DFT results

compound	space group	system	functional	remark	result
InGaZnO4	P2/m	Hf on In's site next to Sn on In's site, an ordered alloy	PBE0	-	binding energy (positive if they attract) (Hf_In(+1) + Sn_In(+1) → Hf_In–Sn_In(+2)) -0.27 eV
sinoite (disilicon dinitride oxide)	-	defect pair of a vacancy on the Si sublattice and F replacing O	PBE0	v_Si(-3) may not be converged; v_Si can rearrange into a lower defect	binding energy (positive if they attract) (F_O(+1) + v_Si(-3) → F_O–v_Si(-2)) 4.76 eV
baddeleyite-type hafnia	-	defect pair of W replacing Hf and Sn replacing Hf	HSE06	-	binding energy (positive if they attract) (Fermi level at the host's own trapped hole's level) 0.19 eV; binding energy (positive if they attract) (Fermi level at mid-gap) 0.19 eV; binding energy (positive if they attract) (between neutral defects) 0.05 eV
zinc-blende SiGe	F-43m	P on Si's site next to interstitial O, an ordered alloy	r²SCAN	P_Si–O_i(+1) can rearrange into a lower defect; P_Si(+1) can rearrange into a lower defect	binding energy (positive if they attract) (P_Si(+1) + O_i(0) → P_Si–O_i(+1)) 0.16 eV
wurtzite aluminum nitride	No. 186	defect pair of Si replacing Al and Hf replacing Al	r²SCAN	the host may rearrange around Hf_Al–Si_Al(-2)	binding energy (positive if they attract) (Hf_Al(-1) + Si_Al(-1) → Hf_Al–Si_Al(-2)) 1.56 eV
α-aluminum oxide	No. 167	defect pair of a vacancy on the Al sublattice and Si replacing Al	HSE06	Si_Al–v_Al(+3) can rearrange into a lower defect; the host may rearrange around Si_Al–v_Al(+3); Si_Al–v_Al can rearrange into a lower defect; v_Al(+3) can rearrange into a lower defect; the host may rearrange around v_Al(+3); v_Al can rearrange into a lower defect	binding energy (positive if they attract) (Fermi level at the valence band's top) -0.43 eV
wurtzite GaN	P63mc	C on Ga's site next to interstitial N	r²SCAN	-	binding energy (positive if they attract) (C_Ga(+1) + N_i(+2) → C_Ga–N_i(+3)) 1.56 eV; binding energy (positive if they attract) (C_Ga(+1) + N_i(+1) → C_Ga–N_i(+2)) 1.35 eV; binding energy (positive if they attract) (C_Ga(+1) + N_i(0) → C_Ga–N_i(+1)) 2.38 eV; binding energy (positive if they attract) (C_Ga(+1) + N_i(-1) → C_Ga–N_i(0)) 3.61 eV
baddeleyite (zirconium dioxide)	-	defect pair of an interstitial F atom and La replacing Zr	r²SCAN	F_i can rearrange into a lower defect	binding energy (positive if they attract) (La_Zr(-1) + F_i(-1) → La_Zr–F_i(-2)) 0.51 eV